Within HSE06 hybrid DFT, a Ge vacancy near the SiO2/Si0.5Ge0.5(001) interface (Si0.5Ge0.5 strained to Si) (4.9 Å into the Si0.5Ge0.5 from interface 1, at a site bonded to 2 Ge + 2 Si) (remark: one site in one model; this method missed its lab check) is found to have an isotropic 73Ge hyperfine parameter at the most spin-polarized atom in charge state -1 of -218.0 MHz. a regular Ge-Ge bond with an added F atom near the nitrided GeO2/Ge(001) interface (1.1 Å into the Ge from interface 2) was studied in HSE06 hybrid DFT (remark: one site in one model; this method missed its lab check), where its isotropic 73Ge hyperfine parameter at the most spin-polarized atom in charge state 0 equals -419.7 MHz. vacant O site near the junction of Al2O3 with the (001) surface of Ge (0.6 Å into the amorphous Al2O3 from interface 2, the lower (001) face of Ge against Al2O3, at a site bonded to 1 Al + 2 Ge) was studied in HSE06 hybrid DFT (remark: one site in one model; this method missed its lab check), where its isotropic 73Ge hyperfine parameter at the most spin-polarized atom in charge state -1 equals -216.0 MHz.